First-principles data

When Ba2HgO3 [R-3m] is calculated with r²SCAN, the net moment is 0.00 μB per atom.
When ZrOTe [P4/nmm] is calculated with r2SCAN+rVV10, the energy of formation is -2.41 eV per atom.
We ran r²SCAN on a (111) slab of NbAl [Cmmm] and found that its surface energy is 1.94 J/m².
We ran r²SCAN on SrPbS2 [P4/nmm] and found that its energy of formation is -1.56 eV per atom.
When PbTi2SnO6 [P4mm] is calculated with r²SCAN, the bulk modulus is 74 GPa.
We ran r²SCAN on a (102) slab of PbSc2O2 [I4/mmm] and found that its work function is 3.24 eV.
We ran r2SCAN+rVV10 on La3MgN [Pm-3m] and found that its density is 5.49 g/cm³, its energy above competing phases is -34 meV/atom, its cohesive energy is 4.59 eV/atom and its states at Fermi level is 0.85 per eV per atom.
We ran r²SCAN on Hf4NiGa [P4/mcc] and found that its shear modulus is 23 GPa and its Young's modulus is 66 GPa.
We ran r²SCAN on a (001) slab of SbO(AsO4) [P2_12_12_1] and found that its ionization potential is 8.61 eV.
When a (110) slab of In2Se2S [I4_1md] is calculated with r²SCAN (remark: on (110), C next to In, H to S), the energy of CH4's fragments side by side in r2SCAN is 0.04 eV.
When a (001) slab of Ba7Pb(O2)8 [I4mm] is calculated with r²SCAN, the surface energy is 0.34 J/m².
We ran the study of adsorption in BEEF-vdW (on RPBE's structures) on a (-121) slab of ScTi9N9 [P-1] and found that its spread of the adsorption energy of O over BEEF-vdW's ensemble is 0.45 eV.